compound	space group	system	theory	result
Pb6Zn4Se2TeS7	Pm	-	DFT-PBEsol	energy of formation -0.51 eV per atom
ZrGeSiN4	Imma	(001) in-plane biaxial strain of +1%	DFT-r2SCAN	longest distance from N to its first shell of neighbours 2.176 Å; strain normal to the (001) plane -0.977 %